Computed values

formula	theory	remark	vibrational specific heat (harmonic, T = 100 K) [J/(g K)]	vibrational specific heat (harmonic, T = 150 K) [J/(g K)]	vibrational specific heat (harmonic, T = 200 K) [J/(g K)]	vibrational specific heat (harmonic, T = 250 K) [J/(g K)]	vibrational specific heat (harmonic, T = 300 K) [J/(g K)]	vibrational specific heat (harmonic, T = 400 K) [J/(g K)]
amorphous Si71La18B11 oxynitride with 27% N	r2SCAN+rVV10	a learned potential made the glass	0.207	0.320	0.415	0.496	0.563	0.664
amorphous Ti62Mg38 oxide	r2SCAN+rVV10	a learned potential made the glass	0.250	0.419	0.555	0.658	0.733	0.830
glassy TiO₂-Bi₂O₃ (molar ratio 67.5:32.5)	r2SCAN+rVV10	a learned potential made the glass	0.160	0.229	0.281	0.319	0.347	0.381
glassy Si₀.₆₇C₀.₀₈H₀.₂₅ (density 2.216 g/cm³)	r2SCAN+rVV10	a learned potential made the glass; the alloy has partly unmixed	0.322	0.500	0.637	0.738	0.814	0.915